First-principles data

| compound | symmetry | system | method | remark | electron effective mass [m_e] |
|---|---|---|---|---|---|
| SnSi7C8 | Cm | - | DFT-PBE | doubtful | 0.36 |
| In2SiGeO7 | Cm, monoclinic | +1.6% [001] uniaxial strain, lateral dimensions fixed | DFT-PBE | - | 0.29 |
| SnSi7Ge8 | P-4m2, tetragonal | - | DFT-PBEsol | doubtful: the gap is so narrow that the bands may be inverted | 0.29 |
| Sc2GaAlO6 | P-6m2, hexagonal | under uniaxial strain of -2.25% in the [1-100] direction | DFT-r2SCAN | - | 0.59 |